DFT results

[DFT (PBEsol)] (110)-oriented V5Cr4Ni surface (P4/mmm), 8.2 Å thin film: surface energy σ = 3.03 J m-2
[HSE06 hybrid DFT] CaZnO2 (Pnma), (001) surface, 10.7 Å film: surface energy σ = 1.20 J m-2
[r2SCAN+rVV10] (110)-oriented YMoN3 surface (P21/m), 6.0 Å thin film: surface energy σ = 1.08 J m-2
[r2SCAN meta-GGA] (10-10)-oriented magnesium sulphide surface (P63mc), 10.4 Å thin film: surface energy σ = 1.00 J m-2
[SevenNet-l3i5 (machine-learned potential)] Y3Pd2Al (P4/mmm), (110) surface, 7.3 Å film: surface energy σ = 0.73 J m-2
[DFT (PBEsol)] (001)-oriented SrAgBi surface (P4/nmm), 22.5 Å thin film: surface energy σ = 0.34 J m-2
[r2SCAN meta-GGA] (11-20)-oriented CoNi3 surface (R-3m), 4.9 Å thin film: surface energy σ = 2.55 J m-2
[r2SCAN+D3(BJ)] (001)-oriented Au6Sn2Bi surface (C2/c), 14.0 Å thin film (remark: doubtful: it includes the strain energy of another functional's geometry): surface energy σ = 0.66 J m-2